First-principles data

When fcc Cu(110) with one surface Cu vacancy per cell (108 Å² surface cell) is calculated with r2SCAN meta-GGA (remark: not checked against measurements), the share of surface-reflected electrons that conserve k∥ is 0.86 and the interband reflection fraction for electrons is 0.00.
We ran r2SCAN meta-GGA on bcc W(110) roughened by a two-layer-high mound of about one monolayer of its own atoms (114 Å² surface cell) (remark: not checked against measurements) and found that its share of surface-reflected electrons that conserve k∥ is 0.30 and its interband reflection fraction for electrons is 0.42.
We ran r2SCAN meta-GGA on C54 TiSi2(001) with one adsorbed Ti atom per cell (157 Å² surface cell, with a the shortest axis and c the longest) (remark: not checked against measurements; the bare face reconstructs in this cell; includes a change of the whole surface's reconstruction) and found that its share of surface-reflected electrons that conserve k∥ is 0.33 and its interband reflection fraction for electrons is 0.53.
We ran r2SCAN meta-GGA on P-3m1 Pt2Al3(01-12) with one adsorbed F atom per cell (surface unit cell of area 151 Å²) (remark: not checked against measurements) and found that its share of surface-reflected electrons that conserve k∥ is 0.96 and its interband reflection fraction for electrons is 0.44.